We ran optB88-vdW//rev-vdW-DF2 on the reaction SiH2I2* → SiHI2* + H* on Ru/Si-terminated CsCl-type RuSi(110) precovered with 12.3 O per nm² (0.97 nm² surface supercell) (remark: the same calculation in rev-vdW-DF2 missed its lab check on clean surfaces' barriers; the surface itself rearranges; the layer rearranges into a lower form than its reference; it may split as it lands; the layer has a lower arrangement that the search missed; counts from the reactant's rearranged layer; the search may have missed a lower arrangement of the layer; may include a further rebuilding of the surface) and found that its activation energy (Ea) relative to the adsorbed reactant state is 0.96 eV.

When the reaction Ir(MeCp)(cod)* → Ir(cyclo[C(CH2)CHCHCHCH])(cod)* + H* on Ir(111) precovered with 5.6 NH per nm² (1.61 nm² cell, cod: 1,5-cyclooctadiene) is calculated with RPBE//rev-vdW-DF2 (remark: the layer has a lower arrangement that the search missed; the barrier may be too high, as the path starts above the reactants' lowest state; the search may have missed a lower arrangement of the layer; the reactant is unbound in this method, so this means little), the activation energy (Ea) relative to the adsorbed reactant state is 1.41 eV.

We ran optB88-vdW//rev-vdW-DF2 on the bond-breaking step N2O* → NO* + nitrogen adatom on molybdenum (110) with a preadsorbed CH2CHCHCH2 density of 1.8 nm⁻² (1.12 nm² surface supercell) (remark: the same calculation in rev-vdW-DF2 missed its lab check on clean surfaces' barriers; the layer rearranges into a higher form than its reference, and a lower one may exist; an adsorbed state may be short-lived; it may split as it lands; the layer has a lower arrangement that the search missed) and found that its activation energy (Ea) relative to the adsorbed reactant state is 0.42 eV.

When the reaction cod* → cyclo[CH2CH2CHCHCH2CHCHCH]* + H* on Al/Cu-terminated η2-CuAl(001) (axes b < c < a) (cod: 1,5-cyclooctadiene) is calculated with r²SCAN+rVV10//rev-vdW-DF2 (remark: the same calculation in rev-vdW-DF2 missed its lab check), the activation energy (Ea) relative to the adsorbed reactant state is 0.96 eV and the apparent activation barrier, referenced to the gas-phase reactant is -0.39 eV.

We ran rev-vdW-DF2 on the reaction Al(C2H5)3* → Al(C2H5)2* + C2H5* on Al-terminated Al3Ta(110) precovered with 7.2 CH3 per nm² (1.4 nm² cell) (remark: this method missed its lab check on clean surfaces' barriers; it may split as it lands; the layer has a lower arrangement that the search missed; only an estimate, as no saddle converged) and found that its activation energy (Ea) relative to the adsorbed reactant state is 1.69 eV.

We ran r²SCAN+rVV10//rev-vdW-DF2 on MoO2Br2* → MoO2Br* + Br* over Si-terminated tetragonal MoSi2(112) in the presence of 6.5 CH3 per nm² (1.24 nm² surface supercell) (remark: the same calculation in rev-vdW-DF2 missed its lab check on clean surfaces' barriers; the surface itself rearranges; the layer rearranges into a higher form than its reference, and a lower one may exist; it may split as it lands; the layer has a lower arrangement that the search missed; the saddle has no imaginary mode on a rigid slab; may include a further rebuilding of the surface) and found that its activation energy (Ea) relative to the adsorbed reactant state is 0.47 eV.

When the reaction Rh(cod)(Cp)* → Rh(cod)* + (Cp)* on Rh(100) (cod: 1,5-cyclooctadiene) is calculated with RPBE//rev-vdW-DF2 (remark: the path may rise further; only an estimate, as no saddle converged), the activation energy (Ea) relative to the adsorbed reactant state is 0.79 eV and the apparent activation barrier, referenced to the gas-phase reactant is 0.52 eV.

We ran optB88-vdW//rev-vdW-DF2 on chlorine transfer from adsorbed SiBr2Cl2 to the Si-terminated HfSi(210) surface (b < c < a setting) to form adsorbed SiBr2Cl (remark: the same calculation in rev-vdW-DF2 missed its lab check; the saddle is mainly another motion than the bond's breaking) and found that its activation energy (Ea) relative to the adsorbed reactant state is 0.28 eV and its apparent activation barrier, referenced to the gas-phase reactant is -0.64 eV.

We ran rev-vdW-DF2 on the reaction SiH3N(CH3)2* → SiH2N(CH3)2* + H* on Si-terminated NiSi2(111) precovered with 1.7 PF3 per nm² (1.15 nm² surface supercell) (remark: this method missed its lab check on clean surfaces' barriers; an adsorbed state may be short-lived; the barrier may be too high, as the path starts above the reactants' lowest state; the saddle has no imaginary mode on a rigid slab) and found that its activation energy (Ea) relative to the adsorbed reactant state is 0.55 eV.

We ran rev-vdW-DF2 on NbCl5* → NbCl4* + Cl* on Nb-precovered, Si-terminated NbSi2(10-12) (16.9 Nb/nm²) (1.53 nm² surface supercell) (remark: this method missed its lab check on clean surfaces' barriers; the surface itself rearranges; the layer rearranges into a lower form than its reference; an adsorbed state may be short-lived; it may split as it lands; counts from the reactant's rearranged layer; the top may be too high, as its layer is in a higher form than the reactant's; the layer is metastable; only an estimate, as no saddle converged) and found that its activation energy (Ea) relative to the adsorbed reactant state is 0.04 eV.

We ran rev-vdW-DF2 on cyclo[CH(SiCl2)CHCHCHCH]* -> (Cp)* + SiCl2* on Si-terminated Mo5Si3(110) (remark: this method missed its lab check) and found that its activation energy (Ea) relative to the adsorbed reactant state is 0.92 eV.

We ran RPBE//rev-vdW-DF2 on the Ni(NO)* → Ni* + NO* step on aluminum-terminated Ni2Al3(10-11) (remark: a ligand is bound by another atom than usual) and found that its activation energy (Ea) relative to the adsorbed reactant state is 0.30 eV.

We ran RPBE//rev-vdW-DF2 on the reaction SiH3Cl* → SiH2Cl* + H* on Si-terminated TaSi2(10-12) precovered with 7.9 CH3 per nm² (1.53 nm² surface supercell) (remark: the surface itself rearranges; an adsorbed state may be short-lived; it may split as it lands; the layer has a lower arrangement that the search missed; the reactant is unbound in this method, so this means little) and found that its activation energy (Ea) relative to the adsorbed reactant state is 0.08 eV.

We ran rev-vdW-DF2 on the reaction Ru(C6H6)(chd)* → Ru(cyclo[CCHCHCHCHCH])(chd)* + H* on Al/Ru-terminated RuAl(110) (chd: 1,3-cyclohexadiene) (remark: this method missed its lab check) and found that its activation energy (Ea) relative to the adsorbed reactant state is 0.26 eV and its apparent activation barrier, referenced to the gas-phase reactant is -0.85 eV.

We ran rev-vdW-DF2 on the reaction Zr(MeCp)(CH3)* → Zr(CH3)* + (MeCp)* on Al-terminated D023-ZrAl3(110) (remark: this method missed its lab check) and found that its activation energy (Ea) relative to the adsorbed reactant state is 2.41 eV.

We ran optB88-vdW//rev-vdW-DF2 on dissociation of adsorbed SiH3CH3 into adsorbed CH3 and SiH3 on the Si-terminated (111) surface of C54 TiSi2 carrying 10.3 Cl atoms per nm² (1.36 nm² surface supercell) (remark: the same calculation in rev-vdW-DF2 missed its lab check on clean surfaces' barriers; the surface itself rearranges; the layer rearranges into a lower form than its reference; the layer has a lower arrangement that the search missed; the barrier may be too high, as the path starts above the reactants' lowest state; counts from the reactant's rearranged layer; the top may be too high, as its layer is in a higher form than the reactant's; may include a further rebuilding of the surface) and found that its activation energy (Ea) relative to the adsorbed reactant state is 3.07 eV.

We ran optB88-vdW//rev-vdW-DF2 on Hf(NH)F2(ads) → HfF2(ads) + NH(ads) on mixed-terminated (Hf/N) HfN(100) (remark: the same calculation in rev-vdW-DF2 missed its lab check) and found that its activation energy (Ea) relative to the adsorbed reactant state is 1.95 eV.

When Ni(CH2CHCH2)2(ads) → Ni(CH2CHCH2)(CH2CCH2)(ads) + H(ads) on Ni-terminated δ-Ni2Si(100) (axes b < a < c), I-precovered at 4.8 nm⁻² (1.05 nm² surface supercell) is calculated with r²SCAN+rVV10//rev-vdW-DF2 (remark: the same calculation in rev-vdW-DF2 missed its lab check on clean surfaces' barriers; close to its periodic image, so may depend on the cell's size; the barrier may be too high, as the path starts above the reactants' lowest state; the layer rearranges into a higher form than its reference, and a lower one may exist), the activation energy (Ea) relative to the adsorbed reactant state is 1.46 eV.

When surface dissociation of AlH2(dmap)* into AlH2* and dmap* on Al-terminated NiAl(100) (dmap: 1-dimethylamino-2-propoxide) is calculated with rev-vdW-DF2 (remark: this method missed its lab check; only an estimate, as no saddle converged), the activation energy (Ea) relative to the adsorbed reactant state is 1.67 eV and the apparent activation barrier, referenced to the gas-phase reactant is -1.59 eV.

When the reaction Ru(C6H6)(chd)* → Ru(cyclo[CCHCHCHCHCH])(chd)* + H* on Ru(0001) precovered with 7.5 CO per nm² (1.59 nm² cell, chd: 1,3-cyclohexadiene) is calculated with rev-vdW-DF2 (remark: this method missed its lab check on clean surfaces' barriers), the activation energy (Ea) relative to the adsorbed reactant state is 1.06 eV.

When the cleavage of AlH(CH3)I* into Al(CH3)I* and H* on the Al/Cu-terminated (101) surface of θ-phase CuAl2 is calculated with rev-vdW-DF2 (remark: this method missed its lab check), the activation energy (Ea) relative to the adsorbed reactant state is 0.25 eV and the apparent activation barrier, referenced to the gas-phase reactant is -1.40 eV.

We ran optB88-vdW//rev-vdW-DF2 on the reaction Si3H8* → SiH3SiH2SiH2* + H* on Si-terminated tetragonal WSi2(112) precovered with 12.9 O per nm² (1.24 nm² cell) (remark: the same calculation in rev-vdW-DF2 missed its lab check on clean surfaces' barriers; the surface itself rearranges; it may split as it lands; may include a further rebuilding of the surface) and found that its activation energy (Ea) relative to the adsorbed reactant state is 1.30 eV.

When the reaction Si3H8* → SiH3SiH2* + SiH3* on Ni/Si-terminated NiSi(111) precovered with 6.9 Cl per nm² (1.16 nm² cell) is calculated with optB88-vdW//rev-vdW-DF2 (remark: the same calculation in rev-vdW-DF2 missed its lab check on clean surfaces' barriers; an adsorbed state may be short-lived), the activation energy (Ea) relative to the adsorbed reactant state is 2.17 eV.

When SiCl2N(CH3)2(ads) → N(CH3)2(ads) + SiCl2(ads) on mixed-terminated (Si/Ti) Ti5Si3(0001) is calculated with optB88-vdW//rev-vdW-DF2 (remark: the same calculation in rev-vdW-DF2 missed its lab check; the program warned about an electronic state), the activation energy (Ea) relative to the adsorbed reactant state is 1.35 eV.

We ran rev-vdW-DF2 on the reaction Co(acac)3* → Co(CH3C(O)CHC(CH2)O)(acac)2* + H* on Si-terminated CoSi2(111) precovered with 5.4 Cl per nm² (1.49 nm² cell, acac: acetylacetonate) (remark: this method missed its lab check on clean surfaces' barriers) and found that its activation energy (Ea) relative to the adsorbed reactant state is 0.94 eV and its ΔETS relative to the clean surface (gas-phase reference for both) is -0.13 eV.

When MoOCl3* → MoOCl2* + Cl* on Si-terminated Mo3Si(110) with 17.7 Si/nm² preadsorbed (1.35 nm² surface supercell) is calculated with rev-vdW-DF2 (remark: this method missed its lab check on clean surfaces' barriers; the surface itself rearranges; an adsorbed state may be short-lived; the layer rearranges into a higher form than its reference, and a lower one may exist; the search may have missed a lower arrangement of the layer; only an estimate, as no saddle converged), the activation energy (Ea) relative to the adsorbed reactant state is 0.06 eV.

We ran RPBE//rev-vdW-DF2 on the reaction SiH2Cl2* → SiHCl2* + H* on Si-terminated MnP-type RhSi(011) (axes b < a < c) precovered with 8.8 Cl per nm² (1.58 nm² cell) (remark: the reactant is unbound in this method, so this means little) and found that its activation energy (Ea) relative to the adsorbed reactant state is 1.93 eV.

We ran rev-vdW-DF2 on *Ti(CH3)Cl3 → *Ti(CH3)Cl2 + *Cl on the N/Ti-terminated TiN(100) facet (remark: this method missed its lab check) and found that its activation energy (Ea) relative to the adsorbed reactant state is 1.08 eV and its apparent activation barrier, referenced to the gas-phase reactant is -2.37 eV.